At the PBEsol+SOC level, an elemental iron(11-20) slab in P6/mmm, #191 (slab thickness = 3.8 Å) shows a surface energy of 2.67 J/m². Experimentally, Fe (phase not stated) has a mean surface energy of 1.95 J/m² (solid-vapor surface). According to rVV10, the point defect Sn_P in Al2NP in R3m, #160 (site fraction 1/7) (remark: doubtful: the moment doesn't fit the electron count, so bands are partly filled on this k-mesh) has a total spin magnetic moment of the cell of 0.862 Bohr magnetons and a max. atomic spin moment m_s of 0.035 Bohr magnetons. According to HSE06, a (001) film of LiCaAs (about 8 Å thick, with strontium in place of the outermost calcium) has a calculated lowest direct bandgap of 0.809 eV. According to r²SCAN, a Ca4Pd2Au(10-11) slab in R-3m, #166 (slab thickness = 12.7 Å) has an average nearest-neighbor distance ⟨d_NN⟩ of 2.922 angstrom, a z_max − z_min of the slab's atomic positions of 11.76 angstrom and a shortest interatomic distance of 2.786 angstrom. At the r²SCAN level, the point defect Sn_Tl in Li2AgTlCl6 in R3, #146 (site fraction 1/4) shows a ΔE_sub of -0.59 eV. According to mBEEF, a RaFAt(101) slab in P4/nmm, #129 (slab thickness = 8.3 Å) (remark: doubtful: it includes the strain energy of another functional's geometry) has a surface energy of 0.30 J/m². According to PBEsol, the point defect Hg_Ga (next to 4 Co and 4 Fe) in FeCo3Ga4 in P4/mmm, #123 (site fraction 1/16) has a lattice parameter a of 2.812 angstrom, a lattice parameter c of 11.99 angstrom, an average nearest-neighbor distance at the 8-coordinate dopant site of 2.637 angstrom and a relative change in volume per atom of 3.368 %. At the PBEsol level, Hf2Ti2Cr3N7 in R3m, #160 shows a mean density of states in a window of roughly ±0.4 eV centred on E_F of 0.330 states/eV per atom, a spin polarisation of the electronic states near the Fermi level of -21.12 % and a max. atomic spin moment m_s of 1.993 Bohr magnetons. At the r²SCAN level, the point defect Br_O (next to 4 La) in lanthanum zirconium oxide pyrochlore (site fraction 1/28) shows a total spin magnetic moment of the cell of 1 Bohr magnetons and a max. atomic spin moment m_s of 0.101 Bohr magnetons. According to r²SCAN, the neutral point defect Cr_As in SrCr2As2 in I4/mmm, #139 (25-atom supercell, referenced to the pure elements) (remark: not the ground state; doubtful: it includes the strain energy of another functional's geometry) has a ΔE_f of 3.13 eV. According to WC, the point defect Sn_Mg in magnesium dicarbide in P42/mnm, #136 (site fraction 1/8) (remark: doubtful: it includes the strain energy of another functional's geometry) has a ΔE_sub of 4.00 eV. According to PBEsol, a (010) film of MoPt5 (about 12 Å thick, with gold in place of the outermost platinum) has a calculated bandgap of 0.00 eV. At the r²SCAN level, the neutral point defect V_S (next to 1 Hg and 3 Zn) in ordered Cd0.25Hg0.5Zn0.25S in R3m, #160 (supercell size: 32 atoms) shows a mean outward NN displacement Δr around the defect of -0.124 angstrom and a max. displacement of host atoms of 1.701 angstrom. According to r2SCAN+rVV10, CoNiZnGe in F-43m, #216 has an E_f of -0.15 eV per atom. According to LDA, Te4AsP3S2 in Cm, #8 (remark: doubtful) has a harmonic mean of the directional hole effective masses of 0.223 m₀ and an enthalpy of mixing ΔH_mix from the R-3m end members Te2As2S and Te2P2S of 5.012 meV atom⁻¹. At the r²SCAN level, Ir2CoAl in P3m1, #156 (remark: doubtful; without LO-TO splitting) shows a highest phonon wavenumber at q = 0 (without LO–TO splitting) of 370 cm^-1.